Simulation summary

r²SCAN gives C3Hf3NaS2Ta (No. 160) a shear modulus of 104 GPa and a Young's modulus of 253 GPa.
HSE06 (on a learned potential's structures, which DFT didn't relax again where its forces were small, with any size correction from that potential's own relaxations, and in HSE06's lattice) gives B2BaHfO6 (No. 148) (ion: Cu, by: interstitial, directions: 1) a migration barrier for interstitial Cu along the easiest path, by HSE06 of 0.25 eV.
HSE gives NiP4Pd (No. 2) a calculated band gap of 0.85 eV.
r²SCAN gives Ca2SnSe3 (C2/c) a bulk modulus of 52 GPa.
r²SCAN gives a (001)-oriented surface of CaGeNaNd3S4 (No. 8) (remark: may be polar) a surface energy of 0.70 J/m2.
r²SCAN predicts that Be4O5Sr (No. 5) has a volume of 9.6 Å³/atom.
r²SCAN predicts that HfZnSi (Pnma) has a bulk modulus of 138 GPa.
r²SCAN predicts that AcPdTl (No. 62) has a shear modulus of 19 GPa and a Young's modulus of 53 GPa.